Simulation summary

compound	symmetry	system	functional	remark	energy relative to the Cm ordering with 37% unlike pairs [meV/atom]
Cd3 Mg1 S3 Se2 Zn1	P1	ordering with P1 symmetry, 47% of pairs unlike	HISS	doubtful: it includes the strain energy of another functional's geometry	-11.14